DFT results

CdHgS2 (P3m1) by r²SCAN -> calculated energy band gap 0.63 eV
Ag6InSb (I4/mmm, No. 139) by HSE -> calculated energy band gap 0.00 eV
As2GdNi4 (P4_2/mnm, No. 136) by HSE12s -> calculated energy band gap 0.00 eV
Mg4ScZn5 (P4/mmm, No. 123), (1 1 0) face, 9.2 Å film by MS-PBEl -> calculated energy band gap 0.00 eV
Au2BaP4 (Fddd, No. 70), (1 0 0) face, 4.9 Å film by mTASK -> calculated energy band gap 0.74 eV
Al2O3 (P2_1/c, No. 14), (0 1 0) face, 12.0 Å film by HSE12s -> calculated energy band gap 5.33 eV [experiment: bulk Al2O3 (α, R-3c): band gap = 8.8 eV (300 K)]
AgZnZr4 (P4/mmm, No. 123) by r²SCAN+D3(BJ)-ATM -> calculated energy band gap 0.00 eV
Al5BN6 (P-62m) by GW (G0W0 from r²SCAN) -> calculated energy band gap 3.90 eV
ordered GaSe0.5S0.5 (Cm, No. 8), 2D sheet, 2 layers by HSE06+D3 -> calculated energy band gap 2.75 eV
VPtS4 (C2/m), sheet, 1 layer by GGA-PBEsol -> calculated energy band gap 0.00 eV
PbGa2O4 (Fd-3m) by HSE -> calculated energy band gap 3.13 eV
Ba2IrNiZn6 (R-3m), (11-20) surface, 13.2 Å film by HSE -> calculated energy band gap 0.00 eV
GaReSi (P4/nmm, No. 129), (1 1 0) face, 6.7 Å film by HSEsol -> calculated energy band gap 0.00 eV
AgCo3 (P-6m2, No. 187), (11-20) face, 5.2 Å film by HSE -> calculated energy band gap 0.00 eV
AlAu2Ti5 (I4/mmm, No. 139), (1 0 0) face, 4.0 Å film by HSEsol -> calculated energy band gap 0.00 eV
LaNi2ScSi2 (P-3m1, No. 164) by HSE -> calculated energy band gap 0.00 eV